Computed values

PBEsol on HSE06 geometries predicts that a Ni_{Hf} center in tetragonal HfSiO4 (I41/amd) (charge -2, spin 1, about C2v symmetry, nucleus: Si with 4 O at 1.61 to 1.64 Å, 3.71 Å from the atom with the most spin, mean of 2 alike) (remark: the isotropic part lacks core polarization) has a ²⁹Si isotropic hyperfine coupling constant of -2.60 MHz and a ²⁹Si anisotropic HFCC A_aniso (A∥ = A_iso + 2A_aniso) of -0.54 MHz.
r²SCAN with half a core hole predicts that an O atom (neighbours Ga at 1.93 Å (which has 5 O), Ga at 1.95 Å (5 O), In at 2.27 Å (6 O), In at 2.47 Å (6 O)) in In-Ga-Zn oxide (amorphous, 3:2:1 metal atomic ratio) (melt-quench model no. 7, without defects, 1 eV smearing, energy calibration from the experimental ZnO peak position) (remark: not checked against measurements; a learned potential made the glass) has an O K-edge absorption cross section at the 1st of 3 peaks of 1.01 Mb, an oxygen K-edge photoabsorption cross section at peak 2 of 3 of 0.74 Mb and an O K-edge absorption cross section at the 3rd of 3 peaks of 1.18 Mb.
r²SCAN+rVV10 predicts that the reaction Ge-O + CH3OH → Ge-OCH3 + H-O of one molecule with one Ge-O bond in amorphous phase of GeO2 (one typical bond, r = 1.74 Å, θ(Ge–O–Ge) = 126°, nearest neighbors of attacked Ge: 4 O, of leaving O: 2 Ge) (remark: a learned potential made the glass) has a ZPE correction to ΔE_rxn (relative to the separated gas molecule and glass) of 0.09 eV.
optB88-vdW//rev-vdW-DF2 gives the surface dissociation step PH2* + * → PH* + H* on Co/Si-terminated CoSi2(110) (remark: the same calculation in rev-vdW-DF2 missed its lab check) an ETS − EIS, with the adsorbed reactant as initial state of 0.39 eV.
r²SCAN+rVV10//rev-vdW-DF2 predicts that adsorbed CH2 on Ru(0001) with preadsorbed Cl at 5.9 atoms/nm² (supercell area of 1.02 nm²) (remark: the same calculation in rev-vdW-DF2 missed its lab check on clean surfaces) has a reaction energy of formation from gaseous CH4 and gaseous H2 of 0.73 eV and an E_ads − E_ads(clean surface), positive if weaker of 0.36 eV.
ωB97M-V//ωB97X-D3(BJ) predicts that the gas-phase silylation Ir(EtCp)(CO)2 + SiH4 → Ir(SiH3)(CO)2 + EtCpH (EtCpH: 1-ethylcyclopentadiene) (remark: not checked against measurements) has an enthalpy change from reactants to products at 298 K of 154.1 kJ/mol, a molar Gibbs energy change on reaction at 100 °C and a pressure of 1 bar of 134.0 kJ/mol, a molar Gibbs energy change on reaction at 200 °C and a pressure of 1 bar of 128.5 kJ/mol, a molar Gibbs energy change on reaction at 300 °C and a pressure of 1 bar of 123.0 kJ/mol and a molar Gibbs energy change on reaction at 400 °C and a pressure of 1 bar of 117.6 kJ/mol.
DD-PBE0 on HSE06 geometries predicts that C_{Si}-Cl_{C} in 4H-SiC (4H polytype, charge 0, spin 1/2, on the hexagonal site of C and the quasi-cubic site of Si, about Cs symmetry, nucleus: Cl with 3 Si at 2.18 to 2.51 Å, part of the defect, 2.51 Å from the atom with the most spin) has an eQV_zz/h for ³⁵Cl of 26.0 MHz and a net unpaired spin inside the atomic Voronoi polyhedron of 0.019 electrons.
r²SCAN on r²SCAN+rVV10 geometries gives reacted RuO4 (split into ClO2Ru (with Cl from the slab, on Si) and 2 × O (on Si)) on Si(111), with one Cl on each top Si atom (coverage 0.87 per nm²) (remark: other products may be lower) a vacuum-level shift upon adsorption (vs. the adsorbate-free surface) of 0.22 eV.
r²SCAN+rVV10//rev-vdW-DF2 predicts that cyclo-[CH(CH2CH3)CH2CH2CH2CH2] on Al-terminated NiAl(100) (remark: the same calculation in rev-vdW-DF2 missed its lab check) has an Ead (negative = bound) of -0.53 eV and a reaction energy of formation from gaseous CH4 and gaseous H2 of 4.74 eV.
RPBE on r²SCAN geometries gives Ta migration by the vacancy mechanism in NbC (Fm-3m) (on Nb's site, paired with a vacancy of Nb) (remark: the same calculation in r2SCAN missed its lab check; the ideal crystal is unstable in this method) an activation energy of diffusion at a fixed vacancy concentration of 5.02 eV.
r²SCAN+rVV10 gives monoclinic (P21/c) HfO2 with La on 3.12% of the cation sites and P on 3.12% of the cation sites (stress-free, one quasi-random Hf30LaPO64 cell) a β of 98.7 deg and a cell volume per cation of 34.97 Å^3.
DD-PBE0 on HSE06 geometries gives Mn_{Ga}-Si_{Ga} in α-GaN (charge 0, spin 5/2, about Cs symmetry, nucleus: Ga with 4 N at 1.91 to 1.97 Å, 3.19 Å from the atom with the most spin, mean of 2 alike) a ⁶⁹Ga quadrupolar coupling constant CQ of -11.0 MHz and a net unpaired spin inside the atomic Voronoi polyhedron of 0.008 electrons.
r²SCAN molecular dynamics predicts that a recoiling N atom in Si2N2O (sinoite structure, axes c < b < a, bonded to 3 Si, 200-atom cell at 0 K, kicked along [-0.36 -1 0.1], 69° from pointing at a bonded neighbour, on a line that passes 0.2 Å from the O atom 4.1 Å ahead, one trajectory after a recoil of 17.2 eV) has a primary knock-on atom (PKA) kinetic energy Ek at a simulation time of 2.92 fs of 15.72 eV, a primary knock-on atom (PKA) kinetic energy Ek at a simulation time of 3.66 fs of 15.09 eV, a primary knock-on atom (PKA) kinetic energy Ek at a simulation time of 5.15 fs of 13.73 eV, a primary knock-on atom (PKA) kinetic energy Ek at a simulation time of 8.31 fs of 10.71 eV, a primary knock-on atom (PKA) kinetic energy Ek at a simulation time of 11.83 fs of 7.48 eV and a primary knock-on atom (PKA) kinetic energy Ek at a simulation time of 17.13 fs of 4.32 eV.
r²SCAN+rVV10 on rev-vdW-DF2 geometries gives an ordered monolayer of the carboxylic acid C11H5F17O2 (R-COOH → RCOO* + ½ H2, R = 1H,1H,2H,2H-perfluorodecyl) on clean Rh(111) (3.22 molecules/nm², 2 per cell) (remark: not checked against measurements) an average reaction energy per adsorbate (uncoated surface and gas as reference, negative = favourable) of -1.82 eV and a work function Φ of the uncoated substrate of 5.24 eV.
CCSD(T) with measured sublimation enthalpies and rev-vdW-DF2's formation energy of the solid gives the reaction ScCp3(g) + SiH3CH3(g) → ScSi(s) + 43/14 CpH(g) + 9/14 CH4(g) a ΔHr at 298 K of 1.83 eV.
r²SCAN-D4/SMD//B3LYP-D4 predicts that solution-phase oxidation of the Si-Si linkage of SiH3-SiH3 (a molecular cluster representing silicon) by HO2⁻ in water (multistep oxidation in 1 M etchant with 6 extra explicit solvent waters) (remark: this method missed its lab check) has a Gibbs free energy of activation ΔG‡ at 25 °C for the greatest climb from the reactants or any previously reached minimum of 35.6 kJ/mol and a log₁₀(k_TST/s⁻¹) per bond (25 °C, [etchant] = 1 M) of 6.6.
harmonic transition-state theory on optB88-vdW//rev-vdW-DF2 gives the CH2CHCH + O → CHCHCH + OH reaction with all species adsorbed on Pt(111) (remark: the same calculation in rev-vdW-DF2 missed its lab check on barriers) a log10 of the forward rate constant in s⁻¹ at 200 °C, per site at unit coverages of 1.0, a log10 of the forward rate constant in s⁻¹ at 300 °C, per site at unit coverages of 3.2, a log10 of the forward rate constant in s⁻¹ at 400 °C, per site at unit coverages of 4.7 and a log10 of the reverse rate constant in s⁻¹ at 300 °C, per site at unit coverages of 4.8.
r²SCAN+rVV10 predicts that ferroelectric orthorhombic Hf0.5Zr0.5O2 (space group Pca21) with 1.56% of the anion sites occupied by Se (stress-free, one SQS (Hf16Zr16O63Se), homogeneous switching, polar layers become spacers and spacers become polar) (remark: not checked against measurements) has an energy offset of the reversed-polarization state from the starting state, without dopant migration of 28.5 meV per formula unit and a spontaneous polarization Ps (half the switched charge along c) of 50.4 μC cm⁻².
HSE06 ΔSCF on HSE06+D3(BJ) geometries predicts that an O atom (bonded to 1 H at 0.96 Å and 2 Hf at 2.09 to 2.26 Å; bonded to the added H; 1.3 Å into the amorphous HfO2 from the interface) at interstitial H (charge +1; 0.5 Å into the amorphous HfO2 from the interface) in a stack of a-HfO2/1L-WS2 heterostructure (remark: atoms' shifts narrowly missed their lab check; one small model of the interface) has an O 1s core-level shift with respect to the mean binding energy in the interior of a-HfO2 without the defect of 1.66 eV.
ωB97M-V//r²SCAN+rVV10 gives the ligand transfer F* + AlCl(CH3)2 → CH3* + AlFCl(CH3), which hands CH3 to a top In atom (originally bonded to 3 O and 3 F; already with 1 CH3 in place of as many F) on bixbyite-structure In2O3(111) fluorinated to 3.4 F per nm² (1.78 nm² supercell) (remark: not checked against measurements; the reagent may bind far more strongly at the surface's O) a ΔE_ads before reaction (negative if bound) of -2.37 eV.
HSE06 on r²SCAN geometries predicts that an extra Y atom in amorphous ZrO2 (Fermi level at mid-gap) (remark: not checked against measurements; a learned potential made the glass) has a lowest-energy charge state of 3 e.
HISS predicts that interstitial O in amorphous In-Ga-Zn oxide (In:Ga:Zn = 3:1:1) (at a site where it rests at charge 0 as a peroxide ion, with O bonded to Zn at 2.00 Å, In at 2.19 Å, In at 2.21 Å, and O bonded to In at 2.33 Å, In at 2.42 Å, Zn at 2.50 Å, In at 2.55 Å, Fermi level at the conduction band minimum, against ½O2) (remark: a learned potential made the glass; not checked against measurements, and a related check on crystals missed; one site in one model; includes a lasting rearrangement of the glass) has a defect formation energy E^f[X^q] for q = -2 of -1.56 eV.
PBEsol on r²SCAN geometries predicts that Ag on the N site in VN (P6̄m2) (rich limits set by the pure elements or spontaneous vacancies, ignoring other compounds) (remark: not checked against measurements) has a heat of solution of bulk silver at the V-rich limit of 9.30 eV and a heat of solution of bulk silver at the N-rich limit of 12.06 eV.
optB88-vdW//rev-vdW-DF2 gives the reaction Zr(N(CH3)2)3(Cp)* → Zr(cyclo[CCHCHCHCH])(N(CH3)2)3* + H* on Al-terminated D023-ZrAl3(110) (remark: this method puts whole depositions too far uphill) a ΔE of reaction with adsorbates at infinite separation of -0.49 eV.